Task: estimate the DFT (LDA) result for ilmenite-type calcium stannate.
Answer: mean electronic relative permittivity 3.859, long-wavelength refractive index (mean over directions) 1.964 and birefringence (extraordinary less ordinary index) -0.088

Q: What does r2SCAN+D4 give for MgO (magnesium oxide) (P3m1, #156)?
A: The mean electronic relative permittivity is 2.830, the long-wavelength refractive index (mean over directions) is 1.682 and the birefringence (extraordinary less ordinary index) is 0.014.
In experiments on MgO (periclase, Fm-3m), the refractive index is 1.735 (at 589 nm). In experiments on MgO (rocksalt, Fm-3m), the electronic permittivity is 2.94.

Task: estimate the DFT-PBEsol result for Ga2ZnSeSTe2 (P1, #1) (-2% (100) biaxial strain) (remark: doubtful).
Answer: mean electronic relative permittivity 9.345 and long-wavelength refractive index (mean over directions) 3.057

Q: What does DFT (LDA) give for ordered Ba0.5Sr0.5O2 (Pmmm, #47) (superlattice period 1 + 1)?
A: The mean electronic relative permittivity is 3.479 and the long-wavelength refractive index (mean over directions) is 1.865.

Q: What does DFT-PBEsol give for ScKTe2 (R-3m, #166) (remark: doubtful)?
A: The mean electronic relative permittivity is 8.548 and the long-wavelength refractive index (mean over directions) is 2.924.

Task: estimate the DFT-PBEsol result for PbNa2GeTe3Se (Cm, #8) (remark: doubtful).
Answer: mean electronic relative permittivity 12.53 and long-wavelength refractive index (mean over directions) 3.540

Task: estimate the DFT-PBEsol result for CdAgRbTe2 (I-4m2, #119) (remark: doubtful).
Answer: mean electronic relative permittivity 7.697 and long-wavelength refractive index (mean over directions) 2.774

Q: What does r2SCAN+D3(BJ)-ATM give for La2SeO5 (Aem2, #39) (at a pressure of 8 GPa)?
A: The mean electronic relative permittivity is 3.981 and the long-wavelength refractive index (mean over directions) is 1.995.

Task: estimate the r2SCAN+D3(BJ)-ATM result for Zr3Zn2O8 (C2/m, #12).
Answer: mean electronic relative permittivity 4.271 and long-wavelength refractive index (mean over directions) 2.067

Q: What does PBEsol+D3(BJ) give for Sr2RbO6I (R-3, #148)?
A: The mean electronic relative permittivity is 3.251, the long-wavelength refractive index (mean over directions) is 1.803 and the birefringence (extraordinary less ordinary index) is 0.014.

Q: What does DFT-r2SCAN give for SbAs3N4O4 (P1)?
A: The mean electronic relative permittivity is 3.798 and the long-wavelength refractive index (mean over directions) is 1.949.

Q: What does r2SCAN+D3(BJ) give for ordered LiIn0.5Al0.5SeS (C2, #5)?
A: The mean electronic relative permittivity is 4.706 and the long-wavelength refractive index (mean over directions) is 2.169.